Relaxed structures from a DFT study of C on Si's site near the interface of SiO2 on the polar faces of 4H-SiC (model 3)

They can include metastable forms and reference structures, such as a clean host or a free molecule. Learned potentials proposed many of the starting structures, and made any amorphous part.

A periodic cell (C92H8O62Si118, charge -1, net moment 1 μB), relaxed in r2SCAN:
280
Lattice="11.0972 0 0 -0.4268 11.089 0 -0.2774 0.1456 26.3739" pbc="T T T"
C 4.114 4.477 0.611
C 3.265 7.468 0.584
C 8.032 0.779 0.686
C 5.023 1.513 0.715
C 10.128 2.998 0.745
C 7.131 3.753 0.681
C 5.497 9.637 0.687
C 0.031 0.037 0.751
C 1.952 2.165 0.769
C 1.147 5.198 0.757
C 9.291 5.953 0.791
C 6.302 6.696 0.756
C 0.324 8.157 0.787
C 8.499 8.972 0.817
C 2.407 10.395 0.844
Si 9.778 1.251 1.301
Si 6.734 2.016 1.323
Si 3.706 2.732 1.26
Si 8.847 4.23 1.33
Si 5.842 4.968 1.31
Si 2.858 5.724 1.272
Si 8.021 7.191 1.342
Si 5.002 7.928 1.306
Si 4.172 10.877 1.306
Si 0.723 3.476 1.367
Si -0.11 6.442 1.375
Si 2.021 8.642 1.377
Si 10.218 9.429 1.411
Si 7.166 10.173 1.381
Si 1.617 0.521 1.637
C 9.745 1.264 3.23
C 6.728 2.01 3.207
C 3.711 2.736 3.192
C 8.853 4.223 3.219
C 5.851 4.963 3.195
C 2.882 5.716 3.177
C 8.005 7.2 3.224
C 5.001 7.93 3.197
C 2.037 8.646 3.246
C 7.153 10.156 3.247
C 4.146 10.886 3.227
C 0.748 3.47 3.259
C -0.102 6.443 3.253
C 10.158 9.408 3.27
C 1.601 0.502 3.419
Si 8.45 2.493 3.846
Si 5.43 3.238 3.829
Si 2.46 3.993 3.844
Si 7.571 5.46 3.838
Si 4.578 6.204 3.833
Si 6.715 8.42 3.848
Si 6.282 0.289 3.857
Si 3.285 1.027 3.947
Si 10.567 4.719 3.869
Si 1.608 6.934 3.878
Si 9.718 7.683 3.884
Si 3.724 9.156 3.867
Si 8.878 10.635 3.881
Si 0.353 1.748 3.969
Si 0.749 9.841 3.99
C 6.251 0.296 5.745
C 8.481 2.485 5.74
C 5.445 3.237 5.725
C 2.479 4.003 5.741
C 7.569 5.45 5.733
C 4.59 6.21 5.729
C 6.712 8.419 5.74
C 10.578 4.718 5.758
C 1.622 6.908 5.764
C 9.685 7.655 5.767
C 3.721 9.161 5.757
C 0.712 9.736 5.768
C 8.861 10.631 5.766
C 3.152 1.057 5.877
C 0.487 1.72 5.888
Si 6.738 2.008 6.349
Si 5.861 4.971 6.348
Si 9.787 1.246 6.388
Si 3.729 2.772 6.388
Si 0.786 3.509 6.401
Si 8.872 4.228 6.355
Si 2.893 5.713 6.376
Si -0.095 6.456 6.376
Si 7.995 7.181 6.362
Si 5.003 7.937 6.366
Si 1.996 8.663 6.381
Si 10.167 9.387 6.381
Si 7.14 10.147 6.364
Si 4.089 10.895 6.388
C 1.713 0.973 6.56
C 1.63 0.634 8.109
C 6.73 2.022 8.232
C 8.876 4.251 8.238
C 5.869 4.992 8.237
C 8.012 7.205 8.25
C 9.724 1.286 8.255
C 3.752 2.796 8.264
C 0.769 3.541 8.285
C 2.891 5.734 8.271
C -0.089 6.482 8.274
C 5.011 7.939 8.257
C 2.034 8.679 8.284
C 10.145 9.422 8.284
C 7.154 10.145 8.253
C 4.163 10.899 8.262
Si -0.072 0.071 8.848
Si 7.161 3.758 8.832
Si 2.436 10.431 8.836
Si 8.018 0.784 8.852
Si 5.008 1.546 8.864
Si 2.052 2.308 8.893
Si 10.157 3.012 8.867
Si 4.161 4.506 8.892
Si 1.185 5.258 8.911
Si 9.303 5.987 8.873
Si 6.31 6.72 8.864
Si 3.304 7.455 8.91
Si 0.331 8.209 8.922
Si 8.45 8.925 8.902
Si 5.442 9.664 8.874
C 8.01 0.779 10.728
C 10.154 3.006 10.749
C 7.165 3.765 10.699
C 6.32 6.726 10.747
C -0.09 0.082 10.793
C 5.001 1.548 10.751
C 2.051 2.305 10.817
C 4.152 4.507 10.787
C 1.18 5.259 10.814
C 9.321 5.994 10.764
C 3.301 7.45 10.827
C 8.458 8.918 10.824
C 5.443 9.662 10.763
C 2.442 10.434 10.763
C 0.337 8.22 10.853
Si 6.728 2.031 11.276
Si 8.885 4.258 11.304
Si 5.88 4.998 11.307
Si 1.612 0.579 11.417
Si 9.682 1.3 11.398
Si 0.746 3.53 11.402
Si 8.028 7.173 11.427
Si 5.024 7.932 11.383
Si 7.156 10.149 11.376
Si 4.164 10.904 11.364
Si 3.765 2.793 11.457
Si 2.875 5.721 11.47
Si -0.083 6.494 11.455
Si 2.047 8.72 11.463
Si 10.158 9.457 11.483
C 6.722 2.011 13.09
C 8.912 4.27 13.13
C 5.863 5.002 13.127
C 1.611 0.606 13.31
C 9.623 1.312 13.335
C 0.715 3.535 13.289
C 5.032 7.898 13.263
C 7.142 10.125 13.256
C 4.188 10.898 13.258
C 3.797 2.797 13.447
C 2.87 5.695 13.438
C -0.059 6.506 13.382
C 8.033 7.127 13.361
C 2.083 8.743 13.414
C 10.159 9.482 13.461
Si 6.322 0.347 13.759
Si 0.245 1.811 13.83
Si 8.292 2.666 13.849
Si 6.744 8.369 13.838
Si 3.363 1.04 13.906
Si 5.654 3.314 13.888
Si 10.519 4.777 13.88
Si 7.544 5.281 13.88
Si 4.638 6.156 13.86
Si 2.394 3.932 14.036
Si 1.654 7.017 14.026
Si 9.72 7.706 14.004
Si 3.855 9.179 13.951
Si 8.782 10.679 13.984
Si 0.809 10.012 14.051
C 7.174 3.74 15.108
O 6.436 0.563 15.382
O 0.096 1.878 15.447
O 3.425 0.856 15.534
O 10.215 4.842 15.516
O 4.859 5.956 15.476
H 9.708 7.684 15.49
O 6.705 8.269 15.468
O 4.222 9.16 15.591
O 8.457 10.701 15.625
O 2.055 3.653 15.676
O 1.776 7.217 15.67
O 1.013 10.257 15.705
H 7.182 3.73 16.194
Si 7.105 11.116 16.441
Si 1.019 2.658 16.513
Si 5.545 8.761 16.486
Si 2.401 0.177 16.583
Si 10.518 4.891 17.099
Si 4.713 6.06 17.069
Si 1.867 6.767 17.22
O 1.708 1.456 17.333
O 6.297 9.965 17.276
O 7.902 1.211 17.462
O 0.009 3.438 17.512
O 0.591 5.885 17.502
O 3.178 5.88 17.488
O 5.207 7.549 17.506
O 5.516 4.875 17.8
O 2.725 10.537 17.804
O 9.327 5.493 18.028
O 1.835 7.86 18.415
Si 7.602 1.667 18.96
O 7.043 3.183 19.015
Si 5.729 4.107 19.203
Si 9.633 6.267 19.448
O 10.516 7.646 19.429
Si 2.589 10.531 19.416
O 4.471 3.175 19.622
O 6.526 0.684 19.688
Si 0.92 8.218 19.717
O 8.996 1.596 19.784
O 1.164 9.831 19.834
O 3.84 9.615 19.913
O 8.183 6.675 20.016
O 3.074 0.938 20.055
O 5.983 5.22 20.346
O 10.426 5.17 20.36
O 5.89 7.875 20.507
Si 3.849 2.183 20.756
Si 6.777 6.555 20.793
Si 4.782 8.933 21.038
O 1.37 7.621 21.166
Si 6.278 0.603 21.302
Si 9.056 1.68 21.393
O 5.027 1.55 21.673
O 2.916 3.049 21.742
O 9.421 3.179 21.825
Si 10.356 4.49 21.825
O 5.58 10.162 21.752
O 10.124 0.646 22.01
O 7.602 1.236 21.984
O 3.822 8.12 22.041
O 2.796 5.691 22.089
Si 2.475 7.269 22.301
O 0.695 4.14 22.449
O 7.104 6.387 22.372
Si 2.298 4.248 22.629
O 9.635 5.558 22.776
O 8.735 9.629 23.258
Si 8.248 5.991 23.438
Si 9.499 11.049 23.458
O 2.018 7.59 23.856
O -0.128 11.019 24.122
O 2.709 4.172 24.205
O 8.658 7.273 24.31
Si 8.046 8.736 24.425
O 9.023 0.827 24.466
O 7.76 4.896 24.49
O 6.44 8.611 24.518
O 5.277 4.118 24.612
O 7.14 2.417 24.672
O 3.958 9.097 24.687
O 5.96 11.094 24.678
O 4.068 6.386 24.753
Si 3.913 4.805 25.122
Si 3.166 7.717 25.061
Si 7.593 0.982 25.211
Si 6.755 3.864 25.208
Si 5.377 9.667 25.208
Si 0.819 0.385 25.579
O 1.357 1.961 25.715
O 8.523 9.438 25.789
O 1.745 10.543 25.788
H 4.747 1.641 25.99
H 9.896 3.162 26.021
H 0.812 5.322 26.033
H 6.04 6.838 26.035
H 9.054 6.109 26.077
H 0.044 8.312 26.063

A periodic cell (C92H8O62Si118, charge -1, net moment 1 μB), relaxed in r2SCAN:
280
Lattice="11.0972 0 0 -0.4268 11.089 0 -0.2774 0.1456 26.3739" pbc="T T T"
C 4.126 4.504 0.594
C 3.274 7.489 0.576
C 0.035 0.054 0.706
C 8.031 0.791 0.657
C 5.032 1.531 0.683
C 1.96 2.191 0.707
C 10.129 3.016 0.711
C 7.136 3.768 0.668
C 1.155 5.227 0.729
C 5.511 9.647 0.661
C 9.298 5.971 0.784
C 6.314 6.713 0.753
C 0.332 8.175 0.778
C 8.509 8.987 0.809
C 2.416 10.413 0.797
Si 3.713 2.757 1.216
Si 9.775 1.264 1.257
Si 6.739 2.03 1.303
Si 0.73 3.499 1.315
Si 8.851 4.245 1.315
Si 5.851 4.985 1.302
Si 2.865 5.745 1.259
Si 8.032 7.208 1.34
Si 5.013 7.945 1.294
Si 4.185 10.887 1.263
Si -0.103 6.459 1.362
Si 2.028 8.667 1.358
Si 10.23 9.453 1.392
Si 7.174 10.188 1.363
Si 1.627 0.55 1.564
C 3.718 2.765 3.144
C 9.735 1.273 3.179
C 6.731 2.023 3.189
C 0.753 3.496 3.207
C 8.859 4.236 3.205
C 5.86 4.979 3.19
C 2.883 5.739 3.17
C -0.095 6.46 3.243
C 8.021 7.22 3.225
C 5.01 7.944 3.189
C 2.039 8.678 3.241
C 7.16 10.168 3.233
C 4.162 10.89 3.175
C 1.615 0.548 3.334
C 10.178 9.434 3.267
Si 6.287 0.302 3.841
Si 8.452 2.504 3.83
Si 5.431 3.248 3.813
Si 2.458 4.005 3.817
Si 7.582 5.474 3.833
Si 4.584 6.218 3.826
Si 6.724 8.435 3.844
Si 3.32 1.046 3.861
Si 0.331 1.778 3.882
Si 10.574 4.727 3.854
Si 1.609 6.961 3.865
Si 9.737 7.705 3.874
Si 3.74 9.175 3.85
Si 0.774 9.919 3.922
Si 8.879 10.656 3.864
C 6.253 0.301 5.734
C 8.479 2.492 5.729
C 5.421 3.223 5.713
C 2.465 4.017 5.721
C 10.596 4.702 5.748
C 7.587 5.47 5.729
C 4.588 6.219 5.722
C 6.722 8.43 5.736
C 3.74 9.177 5.745
C 3.118 0.992 5.766
C 0.482 1.638 5.779
C 1.606 7.002 5.757
C 9.754 7.721 5.765
C 0.812 10.123 5.807
C 8.856 10.648 5.755
C 1.615 0.559 6.097
Si 6.732 2.011 6.347
Si 5.857 4.971 6.345
Si 9.786 1.253 6.387
Si 3.684 2.735 6.37
Si 0.795 3.448 6.388
Si 8.88 4.23 6.355
Si 2.882 5.743 6.372
Si -0.081 6.46 6.387
Si 8.023 7.212 6.365
Si 5.012 7.941 6.368
Si 2.03 8.753 6.412
Si 10.184 9.479 6.415
Si 7.137 10.156 6.368
Si 4.093 10.906 6.386
C 6.724 2.017 8.23
C 8.876 4.245 8.237
C 5.862 4.982 8.23
C 8.017 7.205 8.247
C 9.729 1.274 8.261
C 3.723 2.766 8.251
C 0.769 3.502 8.275
C 2.881 5.729 8.261
C -0.087 6.473 8.277
C 5.008 7.936 8.256
C 2.033 8.691 8.299
C 10.151 9.431 8.303
C 7.152 10.144 8.254
C 4.147 10.895 8.266
C 1.6 0.553 8.43
Si 7.158 3.751 8.833
Si -0.071 0.069 8.947
Si 8.018 0.784 8.859
Si 4.996 1.535 8.869
Si 2.03 2.243 8.931
Si 10.156 2.995 8.875
Si 4.146 4.483 8.88
Si 1.181 5.23 8.908
Si 9.303 5.978 8.878
Si 6.307 6.713 8.862
Si 3.299 7.448 8.916
Si 0.331 8.205 8.942
Si 8.45 8.923 8.913
Si 5.435 9.666 8.88
Si 2.427 10.431 8.933
C 7.999 0.772 10.736
C 7.161 3.755 10.699
C 6.316 6.715 10.744
C 4.991 1.536 10.76
C 10.15 2.991 10.76
C 4.146 4.492 10.779
C 1.174 5.244 10.814
C 9.317 5.984 10.766
C 3.297 7.433 10.832
C 8.452 8.905 10.832
C 5.443 9.652 10.77
C 2.466 10.395 10.84
C 10.964 0.061 10.874
C 2.049 2.305 10.856
C 0.335 8.214 10.871
Si 6.718 2.022 11.285
Si 8.881 4.245 11.312
Si 5.873 4.987 11.306
Si 1.604 0.56 11.428
Si 9.663 1.289 11.437
Si 0.743 3.518 11.422
Si 8.022 7.162 11.432
Si 5.021 7.922 11.388
Si 7.154 10.14 11.386
Si 4.169 10.889 11.4
Si 3.755 2.785 11.474
Si 2.871 5.703 11.47
Si -0.087 6.483 11.462
Si 2.052 8.7 11.501
Si 10.144 9.442 11.525
C 6.716 2.005 13.1
C 8.904 4.261 13.137
C 5.855 4.993 13.126
C 1.606 0.593 13.332
C 0.705 3.525 13.308
C 5.027 7.889 13.268
C 7.141 10.117 13.267
C 4.193 10.89 13.289
C 9.609 1.308 13.368
C 2.863 5.681 13.44
C -0.065 6.491 13.389
C 8.026 7.117 13.365
C 2.078 8.723 13.444
C 3.795 2.789 13.462
C 10.153 9.46 13.496
Si 6.323 0.341 13.776
Si 6.74 8.359 13.844
Si 3.359 1.03 13.923
Si 0.24 1.797 13.85
Si 8.283 2.661 13.868
Si 5.646 3.307 13.898
Si 10.512 4.764 13.89
Si 7.535 5.273 13.885
Si 4.63 6.146 13.861
Si 2.388 3.92 14.047
Si 1.647 6.998 14.039
Si 9.713 7.686 14.024
Si 3.852 9.168 13.967
Si 8.779 10.666 14.004
Si 0.805 9.998 14.075
C 7.162 3.74 15.116
O 6.444 0.558 15.397
O 0.096 1.864 15.468
O 10.215 4.836 15.529
O 4.845 5.951 15.479
H 9.692 7.637 15.508
O 6.702 8.259 15.474
O 3.425 0.854 15.553
O 4.22 9.144 15.608
O 8.457 10.677 15.645
O 2.05 3.646 15.691
O 1.763 7.183 15.685
O 1.015 10.245 15.73
H 7.169 3.734 16.201
Si 1.016 2.65 16.529
Si 5.546 8.749 16.497
Si 7.107 11.103 16.454
Si 2.4 0.174 16.599
Si 10.515 4.881 17.11
Si 4.708 6.052 17.073
Si 1.862 6.75 17.236
O 6.297 9.953 17.29
O 1.708 1.451 17.354
O 7.905 1.203 17.468
O 0.002 3.427 17.526
O 0.589 5.868 17.535
O 3.178 5.872 17.508
O 5.212 7.536 17.517
O 5.513 4.865 17.799
O 2.731 10.536 17.817
O 9.32 5.489 18.032
O 1.831 7.857 18.42
Si 7.6 1.669 18.96
O 7.037 3.182 19.017
Si 5.724 4.106 19.205
Si 9.633 6.266 19.447
O 10.511 7.649 19.434
Si 2.587 10.532 19.426
O 4.468 3.174 19.629
O 6.529 0.683 19.692
Si 0.916 8.22 19.718
O 8.996 1.614 19.78
O 1.162 9.831 19.841
O 3.84 9.617 19.924
O 8.184 6.672 20.021
O 3.07 0.937 20.07
O 5.979 5.221 20.346
O 10.431 5.17 20.357
O 5.893 7.876 20.513
Si 3.849 2.182 20.763
Si 6.776 6.553 20.793
Si 4.785 8.935 21.043
O 1.365 7.623 21.169
Si 6.281 0.604 21.305
Si 9.053 1.693 21.387
O 5.029 1.549 21.679
O 2.922 3.049 21.755
O 9.421 3.187 21.834
Si 10.363 4.495 21.822
O 5.586 10.162 21.758
O 10.122 0.65 21.988
O 7.604 1.243 21.983
O 3.824 8.122 22.046
O 2.797 5.697 22.087
Si 2.474 7.274 22.298
O 7.107 6.383 22.373
O 0.699 4.141 22.451
Si 2.302 4.254 22.629
O 9.649 5.57 22.771
O 8.729 9.632 23.241
Si 8.259 5.997 23.431
Si 9.494 11.051 23.431
O 2.017 7.598 23.854
O -0.128 11.01 24.082
O 2.716 4.192 24.207
O 8.666 7.28 24.303
O 9.026 0.833 24.445
Si 8.05 8.741 24.413
O 7.783 4.902 24.488
O 6.444 8.614 24.501
O 5.289 4.146 24.596
O 5.964 11.101 24.649
O 7.138 2.43 24.653
O 4.082 6.414 24.741
O 3.96 9.117 24.672
Si 3.17 7.737 25.048
Si 3.927 4.833 25.107
Si 7.592 0.992 25.183
Si 6.763 3.878 25.194
Si 5.386 9.675 25.184
Si 0.823 0.389 25.53
O 1.364 1.966 25.656
O 1.747 10.541 25.743
O 8.527 9.443 25.778
H 4.766 1.661 25.958
H 9.881 3.187 25.986
H 0.825 5.376 26.004
H 6.057 6.855 26.032
H 9.058 6.131 26.07
H 0.052 8.328 26.054

A periodic cell (C92H8O62Si118), relaxed in r2SCAN:
280
Lattice="11.0972 0 0 -0.4268 11.089 0 -0.2774 0.1456 26.3739" pbc="T T T"
C 4.119 4.496 0.611
C 3.268 7.49 0.594
C 0.037 0.054 0.743
C 8.035 0.792 0.675
C 5.028 1.529 0.704
C 1.958 2.186 0.749
C 10.13 3.013 0.732
C 7.134 3.768 0.675
C 5.504 9.652 0.682
C 1.151 5.218 0.752
C 9.296 5.97 0.789
C 6.31 6.713 0.761
C 0.331 8.175 0.798
C 8.511 8.987 0.826
C 2.413 10.413 0.836
Si 3.712 2.751 1.243
Si 9.777 1.264 1.281
Si 6.739 2.031 1.309
Si 0.725 3.492 1.346
Si 8.849 4.244 1.317
Si 5.848 4.984 1.304
Si 2.862 5.742 1.268
Si 8.029 7.207 1.344
Si 5.009 7.945 1.301
Si 4.182 10.891 1.289
Si -0.107 6.456 1.368
Si 2.024 8.665 1.382
Si 10.233 9.451 1.416
Si 7.173 10.188 1.371
Si 1.624 0.546 1.608
C 9.742 1.275 3.213
C 6.73 2.023 3.198
C 3.715 2.755 3.18
C 0.748 3.486 3.245
C 8.856 4.236 3.211
C 5.857 4.979 3.195
C 2.881 5.736 3.18
C 8.018 7.219 3.23
C 5.007 7.944 3.197
C 7.161 10.167 3.242
C 4.155 10.896 3.212
C -0.098 6.457 3.251
C 2.031 8.68 3.275
C 10.185 9.433 3.299
C 1.613 0.545 3.388
Si 6.291 0.303 3.847
Si 8.448 2.507 3.834
Si 5.433 3.25 3.818
Si 2.457 4.006 3.832
Si 7.578 5.474 3.833
Si 4.582 6.217 3.829
Si 6.722 8.434 3.846
Si 3.306 1.041 3.917
Si 0.338 1.767 3.937
Si 10.568 4.728 3.859
Si 1.606 6.955 3.871
Si 9.732 7.7 3.878
Si 3.74 9.172 3.865
Si 8.876 10.654 3.877
Si 0.774 9.927 3.975
C 6.264 0.302 5.738
C 8.47 2.499 5.732
C 5.427 3.229 5.717
C 2.464 4.016 5.733
C 7.582 5.471 5.73
C 4.587 6.217 5.725
C 6.721 8.428 5.739
C 3.141 0.996 5.839
C 10.587 4.708 5.752
C 1.603 6.989 5.762
C 9.746 7.711 5.768
C 3.741 9.173 5.757
C 8.854 10.646 5.765
C 0.461 1.652 5.851
C 0.804 10.096 5.877
Si 6.733 2.015 6.346
Si 5.859 4.974 6.345
C 1.607 0.552 6.409
Si 9.759 1.26 6.387
Si 3.701 2.751 6.372
Si 0.785 3.47 6.389
Si 8.872 4.236 6.354
Si 2.884 5.741 6.373
Si -0.087 6.457 6.386
Si 8.017 7.208 6.364
Si 5.015 7.936 6.369
Si 2.035 8.725 6.413
Si 10.165 9.457 6.414
Si 7.138 10.151 6.368
Si 4.118 10.898 6.387
C 1.608 0.554 8.088
C 6.725 2.019 8.226
C 3.737 2.776 8.245
C 8.873 4.248 8.234
C 5.864 4.984 8.229
C 8.016 7.203 8.246
C 9.716 1.28 8.253
C 0.763 3.515 8.268
C 2.883 5.729 8.261
C -0.088 6.473 8.274
C 5.011 7.933 8.255
C 2.036 8.676 8.292
C 10.144 9.419 8.295
C 7.153 10.141 8.253
C 4.165 10.892 8.259
Si 7.158 3.753 8.831
Si -0.09 0.062 8.874
Si 8.01 0.781 8.857
Si 5.006 1.538 8.862
Si 2.038 2.266 8.861
Si 10.148 3.003 8.867
Si 4.152 4.492 8.88
Si 1.183 5.239 8.907
Si 9.301 5.979 8.877
Si 6.31 6.712 8.863
Si 3.308 7.442 8.916
Si 0.33 8.196 8.936
Si 8.442 8.918 8.913
Si 5.443 9.657 8.88
Si 2.446 10.416 8.861
C 8.004 0.77 10.727
C 4.997 1.537 10.743
C 10.146 2.995 10.744
C 7.161 3.756 10.694
C 6.317 6.716 10.741
C -0.099 0.07 10.802
C 2.04 2.275 10.786
C 4.144 4.492 10.773
C 1.177 5.242 10.805
C 9.317 5.985 10.762
C 3.298 7.437 10.825
C 8.454 8.908 10.826
C 5.44 9.651 10.763
C 2.443 10.42 10.771
C 0.335 8.209 10.854
Si 6.723 2.022 11.277
Si 8.879 4.248 11.306
Si 5.873 4.986 11.303
Si 1.605 0.562 11.423
Si 9.673 1.292 11.407
Si 3.756 2.777 11.446
Si 0.741 3.512 11.393
Si 8.023 7.161 11.432
Si 5.022 7.921 11.386
Si 7.152 10.14 11.382
Si 4.165 10.895 11.371
Si 2.871 5.705 11.469
Si -0.086 6.479 11.458
Si 2.047 8.706 11.472
Si 10.152 9.444 11.495
C 6.716 2.001 13.087
C 8.906 4.259 13.127
C 5.857 4.992 13.12
C 1.606 0.595 13.308
C 9.617 1.302 13.336
C 0.712 3.521 13.277
C 5.028 7.887 13.261
C 7.138 10.115 13.257
C 4.185 10.889 13.258
C 3.788 2.785 13.431
C 2.866 5.684 13.43
C -0.061 6.493 13.379
C 8.028 7.116 13.361
C 2.08 8.732 13.413
C 10.155 9.47 13.464
Si 6.319 0.338 13.763
Si 0.24 1.8 13.831
Si 6.739 8.358 13.842
Si 3.359 1.03 13.905
Si 8.285 2.656 13.851
Si 5.646 3.304 13.882
Si 10.515 4.763 13.878
Si 7.537 5.27 13.879
Si 4.633 6.145 13.86
Si 2.389 3.92 14.03
Si 1.653 7.005 14.027
Si 9.717 7.692 14.008
Si 3.853 9.169 13.953
Si 8.777 10.668 13.99
Si 0.807 10.001 14.056
C 7.164 3.73 15.104
O 6.436 0.557 15.381
O 0.091 1.874 15.445
O 3.423 0.851 15.529
O 10.208 4.827 15.51
O 4.856 5.944 15.473
H 9.707 7.667 15.491
O 6.699 8.258 15.469
O 4.221 9.155 15.588
O 8.453 10.69 15.626
O 2.051 3.643 15.665
O 1.783 7.212 15.665
O 1.016 10.25 15.704
H 7.169 3.722 16.19
Si 7.102 11.11 16.446
Si 1.016 2.653 16.512
Si 5.54 8.753 16.489
Si 2.403 0.172 16.586
Si 10.512 4.887 17.096
Si 4.707 6.05 17.07
Si 1.866 6.763 17.219
O 1.706 1.451 17.328
O 6.293 9.958 17.276
O 7.901 1.208 17.459
O 0.01 3.437 17.509
O 0.581 5.89 17.483
O 3.171 5.864 17.48
O 5.196 7.541 17.503
O 5.514 4.87 17.8
O 2.73 10.536 17.804
O 9.323 5.489 18.025
O 1.839 7.854 18.413
Si 7.602 1.668 18.958
O 7.042 3.182 19.01
Si 5.73 4.106 19.206
Si 9.633 6.267 19.444
O 10.519 7.644 19.423
Si 2.59 10.534 19.419
O 4.471 3.177 19.627
O 6.53 0.683 19.688
Si 0.921 8.218 19.713
O 8.998 1.603 19.779
O 1.166 9.831 19.828
O 3.842 9.619 19.916
O 8.185 6.677 20.015
O 3.072 0.941 20.057
O 5.987 5.22 20.347
O 10.429 5.17 20.354
O 5.888 7.875 20.504
Si 3.851 2.183 20.76
Si 6.778 6.558 20.79
Si 4.785 8.936 21.039
O 1.371 7.624 21.164
Si 6.282 0.603 21.301
Si 9.056 1.688 21.387
O 5.03 1.547 21.675
O 2.924 3.051 21.753
O 9.421 3.184 21.827
Si 10.36 4.493 21.819
O 5.587 10.161 21.755
O 10.128 0.654 22.002
O 7.607 1.236 21.983
O 3.824 8.128 22.047
O 2.8 5.699 22.097
Si 2.476 7.277 22.298
O 0.697 4.144 22.448
O 7.108 6.398 22.372
Si 2.3 4.253 22.628
O 9.642 5.564 22.772
O 8.739 9.638 23.263
Si 8.256 6.002 23.43
Si 9.502 11.058 23.446
O 2.02 7.602 23.858
O -0.123 11.021 24.111
O 2.707 4.187 24.211
O 8.671 7.279 24.311
Si 8.063 8.742 24.432
O 9.034 0.835 24.467
O 7.767 4.914 24.492
O 6.456 8.621 24.538
O 5.278 4.134 24.612
O 7.144 2.433 24.666
O 3.964 9.113 24.69
O 5.964 11.106 24.672
O 4.074 6.407 24.767
Si 3.914 4.822 25.115
Si 3.166 7.736 25.055
Si 7.598 0.995 25.195
Si 6.759 3.881 25.196
Si 5.386 9.679 25.2
Si 0.824 0.392 25.56
O 1.365 1.967 25.701
O 8.553 9.436 25.8
O 1.747 10.545 25.784
H 4.753 1.657 25.979
H 9.894 3.178 26.007
H 0.819 5.346 26.027
H 6.052 6.857 26.039
H 9.054 6.132 26.074
H 0.053 8.337 26.074
